DFT results

r2SCAN meta-GGA predicts that N2 Zn1 [C2/m, no. 12] (lattice parameters set to HgN2 values) (remark: doubtful) has a ⟨d⟩ from the Zn site to its 10 NNs of 3.571 angstrom.